Calculated properties

| compound | system | theory | remark | ΔE for removal of neutral I to infinity (all atoms frozen) [eV] |
|---|---|---|---|---|
| I-modified H-Si(111) (originally one H on each top Si, 0.9 I/nm² in place of H) | recoil ejection of I from the surface, momentum imparted along the outward normal to the topmost atom, I, held to the surface by 1 I-Si bond, 1.15 nm² surface cell at 0 K | RPBE on r2SCAN geometries | the same calculation in r2SCAN missed its lab check on differences between elements' cohesive energies | 2.78 |